Calculated properties

With r2SCAN+rVV10, we obtain for the reaction HfCl4 → HfCl3* + Cl* at a full inhibitor layer of imidazole (bound by imidazole → C3H3N2* + ½ H2; 6.1 per nm²) on bare tungsten(110) (slab cell with a surface area of 1.48 nm²) (remark: the inhibitors move aside, over an unknown barrier) a Bader charge of the reacting W atom at the transition state of 0.34 e, a Bader charge of the reacting Hf atom at the transition state of 2.34 e and a Bader charge of the reacting Cl atom at the transition state of -0.67 e.